First-principles data

## the gas-phase reaction Mo(CO)5(OH2) → Mo(CO)5 + H2O
a collision-limit estimate on PBE0-D3(BJ) results
remark: not checked against measurements
upper limit of log10 k∞ (k∞ in s⁻¹) at 200 °C: 8.1
upper limit of log10 k∞ (k∞ in s⁻¹) at 300 °C: 9.5
upper limit of log10 k∞ (k∞ in s⁻¹) at 400 °C: 10.5

## gas-phase reaction WCl5(OiPr) → WCl5 + OiPr
a collision-limit estimate on PBE0-D3(BJ) results
remark: not checked against measurements; spin-orbit coupling is treated only roughly
upper limit of log10 k∞ (k∞ in s⁻¹) at 200 °C: -10.7
upper limit of log10 k∞ (k∞ in s⁻¹) at 300 °C: -5.5
upper limit of log10 k∞ (k∞ in s⁻¹) at 400 °C: -1.8

## gas-phase reaction Mo(MeCp)(CO)2(NO) → Mo(MeCp)(CO)(NO) + CO
a collision-limit estimate on PBE0-D3(BJ) results
remark: not checked against measurements
upper limit of log10 k∞ (k∞ in s⁻¹) at 200 °C: -7.2
upper limit of log10 k∞ (k∞ in s⁻¹) at 300 °C: -2.8
upper limit of log10 k∞ (k∞ in s⁻¹) at 400 °C: 0.3

## gas-phase reaction [CuF]2 → 2 CuF
a collision-limit estimate on ωB97M-V//PBE0-D3(BJ) results
remark: not checked against measurements; unsure, as CCSD(T) disagrees
upper limit of log10 k∞ (k∞ in s⁻¹) at 200 °C: -2.4
upper limit of log10 k∞ (k∞ in s⁻¹) at 300 °C: 0.8
upper limit of log10 k∞ (k∞ in s⁻¹) at 400 °C: 3.0

## the gas-phase reaction AlMe(OH)2 → AlMe(OH) + OH
a collision-limit estimate on PBE0-D3(BJ) results
remark: not checked against measurements
upper limit of log10 k∞ (k∞ in s⁻¹) at 200 °C: -38.9
upper limit of log10 k∞ (k∞ in s⁻¹) at 300 °C: -29.0
upper limit of log10 k∞ (k∞ in s⁻¹) at 400 °C: -22.0

## gas-phase reaction Ti(NHMe)4 → Ti(NHMe)3 + NHMe
a collision-limit estimate on r²SCAN-D4//PBE0-D3(BJ) results
remark: not checked against measurements
upper limit of log10 k∞ (k∞ in s⁻¹) at 200 °C: -17.9
upper limit of log10 k∞ (k∞ in s⁻¹) at 300 °C: -11.6
upper limit of log10 k∞ (k∞ in s⁻¹) at 400 °C: -7.1

## gas-phase reaction Sn(CH2tBu)Cl3 → SnCl3 + CH2tBu
a collision-limit estimate on r²SCAN-D4//PBE0-D3(BJ) results
remark: not checked against measurements
upper limit of log10 k∞ (k∞ in s⁻¹) at 200 °C: -7.5
upper limit of log10 k∞ (k∞ in s⁻¹) at 300 °C: -2.6
upper limit of log10 k∞ (k∞ in s⁻¹) at 400 °C: 0.8

## gas-phase reaction SnH3(NH2) → SnH3 + NH2
a collision-limit estimate on r²SCAN-D4//PBE0-D3(BJ) results
remark: not checked against measurements
upper limit of log10 k∞ (k∞ in s⁻¹) at 200 °C: -14.2
upper limit of log10 k∞ (k∞ in s⁻¹) at 300 °C: -8.7
upper limit of log10 k∞ (k∞ in s⁻¹) at 400 °C: -4.9

## gas-phase reaction ZnMe(GeH3) → ZnMe + GeH3
a collision-limit estimate on ωB97M-V//PBE0-D3(BJ) results
remark: not checked against measurements
upper limit of log10 k∞ (k∞ in s⁻¹) at 200 °C: -13.4
upper limit of log10 k∞ (k∞ in s⁻¹) at 300 °C: -8.0
upper limit of log10 k∞ (k∞ in s⁻¹) at 400 °C: -4.2

## gas-phase reaction ZrF4(PMe3) → ZrF4 + PMe3
a collision-limit estimate on CCSD(T)//PBE0-D3(BJ) results
remark: not checked against measurements
upper limit of log10 k∞ (k∞ in s⁻¹) at 200 °C: 8.5
upper limit of log10 k∞ (k∞ in s⁻¹) at 300 °C: 10.1
upper limit of log10 k∞ (k∞ in s⁻¹) at 400 °C: 11.3

## the gas-phase reaction Ti(NMe2)3(NC4H8) → Ti(NMe2)3 + NC4H8, NC4H8: pyrrolidino
a collision-limit estimate on CCSD(T)//PBE0-D3(BJ) results
remark: not checked against measurements
upper limit of log10 k∞ (k∞ in s⁻¹) at 200 °C: -19.1
upper limit of log10 k∞ (k∞ in s⁻¹) at 300 °C: -12.3
upper limit of log10 k∞ (k∞ in s⁻¹) at 400 °C: -7.6

## gas-phase reaction [BH2F]2 → 2 BH2F
a collision-limit estimate on r²SCAN-D4//PBE0-D3(BJ) results
remark: not checked against measurements
upper limit of log10 k∞ (k∞ in s⁻¹) at 200 °C: 9.0
upper limit of log10 k∞ (k∞ in s⁻¹) at 300 °C: 10.6
upper limit of log10 k∞ (k∞ in s⁻¹) at 400 °C: 11.7

## gas-phase reaction BH2(CF3) → BH(CF3) + H
a collision-limit estimate on CCSD(T)//PBE0-D3(BJ) results
remark: not checked against measurements
upper limit of log10 k∞ (k∞ in s⁻¹) at 200 °C: -32.6
upper limit of log10 k∞ (k∞ in s⁻¹) at 300 °C: -23.9
upper limit of log10 k∞ (k∞ in s⁻¹) at 400 °C: -17.9

## gas-phase reaction Rh(hfac)(cod) → Rh(cod) + hfac, cod: 1,5-cyclooctadiene, hfac: hexafluoroacetylacetonato
a collision-limit estimate on PBE0-D3(BJ) results
remark: not checked against measurements
upper limit of log10 k∞ (k∞ in s⁻¹) at 200 °C: -27.9
upper limit of log10 k∞ (k∞ in s⁻¹) at 300 °C: -19.2
upper limit of log10 k∞ (k∞ in s⁻¹) at 400 °C: -13.0

## gas-phase reaction VO(OEt)3 → VO(OEt)2 + OEt
a collision-limit estimate on CCSD(T)//PBE0-D3(BJ) results
remark: not checked against measurements
upper limit of log10 k∞ (k∞ in s⁻¹) at 200 °C: -21.2
upper limit of log10 k∞ (k∞ in s⁻¹) at 300 °C: -14.0
upper limit of log10 k∞ (k∞ in s⁻¹) at 400 °C: -8.9

## the gas-phase reaction BMe2(OSiH3) → BMe(OSiH3) + Me
a collision-limit estimate on PBE0-D3(BJ) results
remark: not checked against measurements
upper limit of log10 k∞ (k∞ in s⁻¹) at 200 °C: -27.5
upper limit of log10 k∞ (k∞ in s⁻¹) at 300 °C: -19.5
upper limit of log10 k∞ (k∞ in s⁻¹) at 400 °C: -13.9

## the gas-phase reaction InCl2(NH2) → InCl(NH2) + Cl
a collision-limit estimate on ωB97M-V//PBE0-D3(BJ) results
remark: not checked against measurements
upper limit of log10 k∞ (k∞ in s⁻¹) at 200 °C: -24.8
upper limit of log10 k∞ (k∞ in s⁻¹) at 300 °C: -17.5
upper limit of log10 k∞ (k∞ in s⁻¹) at 400 °C: -12.4

## gas-phase reaction SiMe3(OAc) → SiMe3 + OAc
a collision-limit estimate on r²SCAN-D4//PBE0-D3(BJ) results
remark: not checked against measurements
upper limit of log10 k∞ (k∞ in s⁻¹) at 200 °C: -31.7
upper limit of log10 k∞ (k∞ in s⁻¹) at 300 °C: -22.8
upper limit of log10 k∞ (k∞ in s⁻¹) at 400 °C: -16.5

## gas-phase reaction Ru(C6H6)(cod) → Ru(C6H6) + cod, cod: 1,5-cyclooctadiene
a collision-limit estimate on r²SCAN-D4//PBE0-D3(BJ) results
remark: not checked against measurements
upper limit of log10 k∞ (k∞ in s⁻¹) at 200 °C: -20.2
upper limit of log10 k∞ (k∞ in s⁻¹) at 300 °C: -13.1
upper limit of log10 k∞ (k∞ in s⁻¹) at 400 °C: -8.0

## gas-phase reaction GeH3(OEt) → GeH2(OEt) + H
a collision-limit estimate on r²SCAN-D4//PBE0-D3(BJ) results
remark: not checked against measurements
upper limit of log10 k∞ (k∞ in s⁻¹) at 200 °C: -19.7
upper limit of log10 k∞ (k∞ in s⁻¹) at 300 °C: -13.3
upper limit of log10 k∞ (k∞ in s⁻¹) at 400 °C: -8.8

## the gas-phase reaction Sn(NH2)2 → Sn(NH2) + NH2
a collision-limit estimate on PBE0-D3(BJ) results
remark: not checked against measurements
upper limit of log10 k∞ (k∞ in s⁻¹) at 200 °C: -16.4
upper limit of log10 k∞ (k∞ in s⁻¹) at 300 °C: -10.6
upper limit of log10 k∞ (k∞ in s⁻¹) at 400 °C: -6.5

## the gas-phase reaction BFCl2 → BFCl + Cl
a collision-limit estimate on CCSD(T)//PBE0-D3(BJ) results
remark: not checked against measurements
upper limit of log10 k∞ (k∞ in s⁻¹) at 200 °C: -37.6
upper limit of log10 k∞ (k∞ in s⁻¹) at 300 °C: -28.0
upper limit of log10 k∞ (k∞ in s⁻¹) at 400 °C: -21.3

## gas-phase reaction WCl2(OiPr)4 → WCl2(OiPr)3 + OiPr
a collision-limit estimate on ωB97M(2)//PBE0-D3(BJ) results
remark: not checked against measurements
upper limit of log10 k∞ (k∞ in s⁻¹) at 200 °C: -16.6
upper limit of log10 k∞ (k∞ in s⁻¹) at 300 °C: -10.1
upper limit of log10 k∞ (k∞ in s⁻¹) at 400 °C: -5.5

## gas-phase reaction AuMe(N2) → AuMe + N2
a collision-limit estimate on ωB97M(2)//PBE0-D3(BJ) results
remark: not checked against measurements
upper limit of log10 k∞ (k∞ in s⁻¹) at 200 °C: 10.3
upper limit of log10 k∞ (k∞ in s⁻¹) at 300 °C: 11.4
upper limit of log10 k∞ (k∞ in s⁻¹) at 400 °C: 12.2